Crystal & Space group & Case & Theory & Remark & Result & expt. \\
\hline
Pb3Sn2S2Se3 & R-3m & - & DFT (PBE) & doubtful: the gap is so narrow that the bands may be crossed or inverted & computed E_g (direct) 0.063 eV & - \\
tetragonal Ge3Si & P-4m2, #115 & - & DFT (PBEsol) & - & computed bandgap energy 0.21 eV & - \\
cobalt metal & - & thin film exposing the (111) face, about 8 Å thick, with Rh for the outermost Co & PBE+rVV10L & - & E_vac − E_F 5.27 eV & - \\
HfZrO4 & P21/c & (001) surface, 10.7 Å film & vdW-DF2 & - & computed bandgap energy 3.42 eV & - \\
trigonal C6Ge2Pb3Si & P31m, #157 & neutral vacancy on the Pb sublattice, 36-atom cell, from the pure elements & DFT (PBE) & - & E_form 3.56 eV & - \\
In2AsN & P-4m2 & - & PET-MAD-S 1.6 (machine-learned potential) & - & V/N 21.3 Å3/atom & - \\
CrSi & P213 & (001) surface, 9.1 Å film & DFT (PBEsol) & doubtful & average DOS within approximately ±0.2 eV of the Fermi level 1.012 states/eV per atom & - \\
trigonal CdSSe2Zn2 & P3m1, #156 & (11-20) surface, 6.0 Å film & DFT (PBEsol) & - & mean nearest-neighbour distance 2.365 Å; separation of the film's two opposite outermost atomic planes 4.399 Å; smallest interatomic separation 2.245 Å & - \\
potassium yttrium tetrafluoride & - & thin film exposing the (11-20) face, about 8 Å thick (on the ordered crystal's own axes) & DFT-LDA & - & ionization potential (IP) 7.97 eV & - \\
cadmium(II) telluride & - & thin film exposing the (10-10) face, about 12 Å thick, with S for the outermost Te & HSE06@PBE & - & ionization potential (IP) 5.95 eV & - \\
hexagonal C3In3Sc & P-6m2, #187 & (11-20) surface, 9.5 Å film & r2SCAN meta-GGA & - & surface formation energy 0.29 J m⁻² & - \\
CNb2P MAX phase & - & Br replacing P, 1 in 8 & DFT (PBEsol) & - & average DOS within approximately ±0.4 eV of the Fermi level 0.386 states/eV per atom & - \\
trigonal CoIr2 & P-3m1, #164 & (0001) surface, 6.4 Å film & DFT (PBEsol) & - & spin polarization ratio near the Fermi energy 20.26 %; largest local spin magnetic moment μ_spin 1.753 Bohr magnetons & - \\
quartz (silicon dioxide) & P3121, #152 & (0001) surface, 10.9 Å film & PW91 & - & ionization potential (IP) 8.43 eV & SiO2 (amorphous): ionisation energy 9.4 eV \\
trigonal AgCl6Cs2Ga & P-3m1, #164 & - & DFT-LDA & - & Hill-averaged shear modulus G_H 6.65 GPa; VRH-averaged elastic modulus E 17.82 GPa; elastic stiffness coefficient c11 42.11 GPa; elastic stiffness coefficient c12 13.68 GPa; elastic stiffness coefficient c13 4.79 GPa & - \\
MnNiAs & F-43m & - & DFT-LDA & - & average DOS within approximately ±0.2 eV of the Fermi level 0.279 states/eV per atom; mean magnitude of the group velocity on the Fermi surface 6.349 10⁵ m/s; spin polarization ratio near the Fermi energy 99.52 %; largest local spin magnetic moment μ_spin 3.702 Bohr magnetons & - \\